Computed values

Calculations on a Bi-for-Mg substitution (BiMg) in MgO2Zn (#26) (an ordered alloy) with DD-RSH-CAM + a hydrogenic model with r2SCAN's band mass (remark: spin-orbit coupling matters here, and is left out; the host's gap may be too wide) yield a charge-state transition level (0/+) referenced to the VBM of 5.65 eV and a charge-state transition level (0/+) under the CBM of 0.08 eV.
With DFT-LDA, we obtain for polar orthorhombic (Pca21) Hf0.5Zr0.5O2 with Sr on 3.12% of the cation sites and compensating vacancies on 1.56% of the O sites (clamped to the polar phase's (111) plane at -1% biaxial strain, in its own lowest orientation, one quasi-random Zr16Hf15SrO63 cell) (remark: not checked against measurements) an energy difference from the polar Pca2_1 film, E − E_film(Pca2_1) of 0.0 meV per formula unit.
With r2SCAN+rVV10, we obtain for the reaction Si-CH3 + CH3OH → Si-OCH3 + CH4 of one molecule with one Si-CH3 bond in low-k organosilicate glass (SiCOH) with a 1:3 CH3:Si ratio (Si30C10O55H30 supercell) (at one 1.83 Å bond picked as typical, with the attacked Si bonded to O at 1.61, O at 1.63, O at 1.65 and C at 1.83 Å, and the leaving C to 3 H and 1 Si at angles of 110°, 111° and 112° to the bond) (remark: barely checked against measurements; the glass is a bond-switching model; probably about 0.2 eV too low, to judge by coupled cluster on molecules) a barrier height ΔE‡ relative to the infinitely separated molecule and glass of 1.58 eV and a reaction barrier measured from the molecule's most stable state beside the bond of 2.08 eV.
With HSE06 on r2SCAN geometries, we obtain for a Zn atom (bonded to 4 O; 3.95 Å from the defect) at interstitial H (charge +1; as a hydroxyl; nearest metals Zn at 2.3 Å, In at 2.4 Å, Ga at 2.6 Å, In at 2.6 Å and Ga at 2.8 Å) in a-In–Ga–Zn–O with cation ratio In:Ga:Zn = 1:2:1 (remark: such values missed their lab check; a learned potential made the glass) a ⁶⁷Zn quadrupolar coupling constant C_Q of 14.7 MHz.
With optB88-vdW on rev-vdW-DF2 geometries, we obtain for an ordered monolayer of the thiol C6H5F9S (R-SH → RS* + ½ H2, R = 1H,1H,2H,2H-perfluorohexyl) on bare Au(111) substrate (2.75 molecules per nm², 1 per cell) (remark: this kind of calculation missed its lab check; without the metal adatoms that real thiolates bind; such changes were mostly too negative; noisy by about 0.05 eV; without the herringbone reconstruction) a ΔΦ of -0.29 eV.
With ωB97M-V//ωB97X-D3(BJ), we obtain for the reaction Ti(N(CH3)2)4(g) + SiH2Cl2(g) → Ti(N(CH3)2)3(SiHCl2)(g) + HN(CH3)2(g) an Eckart tunnelling factor κ at 100 °C for the highest TS of 2, an Eckart tunnelling factor κ at 200 °C for the highest TS of 1.6, an Eckart tunnelling factor κ at 300 °C for the highest TS of 1.4 and an Eckart tunnelling factor κ at 400 °C for the highest TS of 1.3.
With rev-vdW-DF2 with HSE06 band edges, we obtain for Ta at an interstitial site (Ta_i) in rhombohedral perovskite LAO (with the pure elements as reservoirs) (remark: a lower state may be missing; the guest may have taken a host atom's site; an unsure finite-size correction; not checked against measurements) a defect formation enthalpy with the Fermi energy at midgap of 5.92 eV and a preferred defect charge q with the electron chemical potential at mid-gap of 5 e.
With harmonic transition-state theory on rev-vdW-DF2, we obtain for TaF* → Ta* + F* on TaSi2(10-12), Si termination, Cl precoverage 3.9 nm⁻² (1.53 nm² cell) (remark: this method missed its lab check on clean surfaces' barriers) a log10(k1/s⁻¹), forward step, T = 200 °C of -1.7, a log10(k1/s⁻¹), forward step, T = 300 °C of 0.8 and a log10(k1/s⁻¹), forward step, T = 400 °C of 2.5.
With PBEsol on r2SCAN+rVV10 geometries, we obtain for a substrate-free Hf0.5Zr0.5O2 film 6 cation layers thick, cut parallel to the (001) plane of the monoclinic P21/c crystal (Hf and Zr in alternate planes, 2×1 cell, bare, doped with 2 Lu for Hf and 1 O vacancy per 53 Å² cell, dopants in the second cation layer at the face with the lower vacuum level before doping) (remark: not checked against measurements) an E_sol(Lu), bixbyite Lu2O3 consumed, monoclinic HfO2 released of 0.400 eV per Lu and a doping-induced change in the vacuum-level step (face with the higher undoped vacuum level minus face with the lower) of -0.56 eV.
With LC-ωPBE-D3(BJ)/SMD//B3LYP-D4 with no outer waters, we obtain for the aqueous conversion of [Zr(C7H3NO4)(OH)2(H2O)2] (pentagonal bipyramidal, singlet, ligand bound by 2 carboxyl O and 1 ring N) to [Zr(C7H3NO4)(OH)2(H2O)3] (dodecahedral, singlet, ligand bound by 2 carboxyl O and 1 ring N) (balanced by liquid water; ligand, in any protonation state: dipicolinate) (remark: not checked against measurements) a Gibbs energy change under standard-state conditions at 25 °C of 26.0 kJ/mol.
With RPBE//rev-vdW-DF2, we obtain for the reaction Mo(cyclo[CCHCHCHCHCH])* → Mo* + cyclo[CCHCHCHCHCH]* on Mo/Si-terminated tetragonal MoSi2(110) (remark: this method puts whole depositions too far uphill) a reaction energy for separately adsorbed reactants and products of 1.63 eV.
Calculations on the SrIrO3(001)/wz-GaN(0001)/SrIrO3(001) heterostructure in short circuit with IrO2 electrode termination at both interfaces (8 cation planes thick, cubic perovskite SrIrO3 strained to fit the film, single domain) with PBEsol on r2SCAN+rVV10 geometries (remark: the same calculation in HSE06 missed its lab check; an electrode reconstructed; an interface reacted; sensitive to spin; in GaN, electron barriers came out too high and hole barriers too low) yield a conduction-band offset from the electrode Fermi level (P away from the interface) of 0.95 eV, an electron barrier Φe at the interface with positive bound polarization charge of 0.78 eV, a p-type Schottky barrier with polarisation pointing away from the interface of 0.97 eV and a hole barrier height for polarization directed toward the interface of 1.14 eV.